DFT results

HSE predicts that Ta2MoAlN2 (tantalum molybdenum aluminum nitride) in P4/nmm, No. 129 has a N(E) within ~0.4 eV of E_F of 0.236 states/eV per atom.

AM05 predicts that lead dioxide in I4_1/amd, No. 141 has a N(E) within ~0.4 eV of E_F of 0.762 states/eV per atom.